First-principles data

Compound	Symmetry	System	Method	Remark	Result
W4Mo	I4/m, No. 87	Pb_Mo defect, 1 in 5	DFT-LDA	-	DOS within ~0.4 eV of EF 0.516 states/eV per atom
Mo2SSeTe2	-	V_Se^0 defect in a sheet, 36-atom cell	r2SCAN+D3(BJ)	doubtful	EA 4.4 eV
Ti3Ru	Cmcm, No. 63	-	BEEF-vdW	-	DOS within ~0.4 eV of EF 1.105 states/eV per atom
Hf2ZrTiN4	R-3m	Mo substituting for Hf, 1 in 8	r²SCAN	-	DOS within ~0.4 eV of EF 0.341 states/eV per atom
Au2AsPO8	P-4, No. 81	-	r²SCAN	-	mean atomic volume 13 Å³/atom
Y2Pt4Al3Ge	P-4m2, No. 115	Al_Pt^0 defect (site 2 of 3), 30-atom cell	r2SCAN+SOC	-	DOS within ~0.4 eV of EF 0.412 states/eV per atom
CoPdNi3	Cm, No. 8	-	GGA-PBEsol	-	DOS within ~0.4 eV of EF 1.353 states/eV per atom; spin polarisation near the Fermi level -61.59 %; maximum atom-resolved spin moment 1.718 Bohr magnetons
(010)-oriented B4P2AsSb surface	Cm, No. 8	5.0 Å film	HSE	-	EA 5.2 eV
LaRuGe	P4/nmm, No. 129	-	HISS	-	DOS within ~0.2 eV of EF 0.646 states/eV per atom
SrGaSi	P-6m2, No. 187	Zn_Ga defect, 1 in 8	SevenNet-l3i5 (machine-learned potential)	-	substitution energy E_sub -0.1 eV
Fr2AgBiCl6	Fm-3m, No. 225	V_Fr^0 defect, 30-atom cell	r²SCAN	-	mean outward displacement of first-shell atoms from the defect site 0.055 Å; maximum change in position of a host atom 0.083 Å
(110)-oriented Ir4Ni5 surface	I4/mmm, No. 139	16.5 Å film	vdW-DF2	-	DOS within ~0.2 eV of EF 1.620 states/eV per atom